Calculated properties

Compound	Space group	Case	Theory	Mean atomic volume [Å3/atom]
Sn2Zn3O5	R3m	-	DFT-PBE	15
orthorhombic VWGeSi3	Amm2, No. 38	-	PET-OMAD-S (machine-learned potential)	13
orthorhombic Nb3MoN4	Pmm2, No. 25	ε_[010] = +4.5%, uniaxial	DFT-PBEsol	11
monoclinic SnSi7	Pm, No. 6	-	PET-MAD-S 1.6 (machine-learned potential)	22